First-principles data

crystal & symmetry & system & method & VBM depth below vacuum [eV] \\
\hline
La$_2$AsSb & P4/mmm & (110) surface plane, film thickness 18.9 Å & TASK & 3.69 \\
B$_2$NP & Pmc2$_1$ & (110) surface plane, film thickness 5.0 Å & HSE12 & 6.08 \\
NaCoF$_3$ & Cmcm & (110) surface plane, film thickness 8.5 Å & HSE06 & 6.93 \\
Ga3AlAs3Sb & R3m & (11-20) surface, 6.1 Å film & HSE06 & 5.38 \\
Ca$_3$HfZr$_2$N$_6$ & C2/m & (100) surface plane, film thickness 14.1 Å & r2SCAN & 3.38 \\
Ba$_2$Sn$_3$O$_8$ & C2/m & (110) surface plane, film thickness 17.1 Å & PBEsol & 4.97 \\
CsNa$_2$H$_3$ & Immm & (100) surface plane, film thickness 8.2 Å & HSE06 & 4.53 \\
CoOsF$_6$ & R$\bar{3}$ & (11$\bar{2}$0) surface plane, film thickness 7.8 Å & HISS & 8.99 \\
Cd$_3$HgS$_4$ & Pmn2$_1$ & (110) surface plane, film thickness 10.8 Å & HLE17 & 7.39 \\
Ba$_2$Zn$_2$O$_2$SeTe & P3m1 & (11$\bar{2}$0) surface plane, film thickness 8.4 Å & r²SCAN+D3(BJ)-ATM & 4.42 \\
BeGeSb$_2$ & I$\bar{4}$2d & (110) surface plane, film thickness 4.1 Å & PBEsol & 4.89 \\
Rb$_2$NaRhBr$_6$ & - & (10$\bar{1}$0) slab, thickness: approx. 13 Å, indexing: ordered cell & HSE06 & 6.42 \\